Simulation summary

α-cristobalite SiO$_2$(101) surface with 4.9 single silanol groups per nm², Se atom (in C3H9ClSbSeSi; bonded to Si and Sb; accepting an H bond from O) of the adsorbed product of the step O-SbCl2* + Se(SiMe3)2 → O-SbCl(Se(SiMe3))* + SiMe3Cl (earlier: SbCl3 binds at O-H and loses Cl as HCl), surface concentration Γ = 0.61 nm⁻²
functional: PBEsol ΔSCF on r2SCAN+rVV10 geometries
remark: its lab check passed, but had no case like this; its calibration, in a metal, may not carry over; the product may have lower forms; less sure, as electrons probably drifted into a level that the hole pulls down
Se 3d5/2 BE (vs. E$_{vac}$ of the adsorbate-free surface, one-point calibration to experiment): 59.72 eV

first intermediate in silicon nitride wet etching, modeled as aqueous Si-N hydrolysis of the Si(NH$_2$)$_3$-NHSiH$_3$ cluster with assistance from H$_3$PO$_4$, 3 further explicit waters, etchant at 1 mol/L, associative path; at this point: adduct
functional: ωB97M-V/SMD//B3LYP-D4
Wiberg bond index (WBI) for the Si-N bond to the departing group: 0.78

polar orthorhombic HfO$_2$ in Pca2$_1$, #29, Si on the Hf site neighboring Ta on the Hf site, charge -2, spin 1/2, about C1 symmetry, nucleus: Si with 3 O at 1.75 to 1.83 Å, part of the defect, 3.6 Å from the atom with the most spin
functional: DD-PBE0 on HSE06 geometries
remark: the electron may be partly the host's own
spin density integrated over the atom's Voronoi cell: 0.001 electrons

Cu diffusion along the Rh(111)/Al-terminated α-Al$_2$O$_3$(0001) coincidence interface, domain-matched at 3:1 surface unit cells, 30° twist, Al$_2$O$_3$ carrying strains of -2.2% and -2.2%
functional: DFT (r2SCAN)
remark: this method missed its lab check; an idealized interface; the cell's two interfaces act on each other across the thin layer
E$_m$(Cu_Rh–V_Rh) along [$\bar{1}$01]: 1.48 eV
E$_m$(Cu_Rh–V_Rh) along [1$\bar{2}$1]: 1.48 eV
diffusion barrier of the Cu interstitial or interstitialcy along [$\bar{1}$01]: 1.32 eV
diffusion barrier of the Cu interstitial or interstitialcy along [1$\bar{2}$1]: 1.32 eV